At the DFT (r2SCAN) level, Ti5N6 [Cmme] shows a net spin moment of 0.00 μB per atom. According to DFT (r2SCAN), Na4LiCu5O6F2 [P2_1/m, monoclinic] (remark: the magnetic order is undecided) has a net spin moment of 0.11 μB per atom.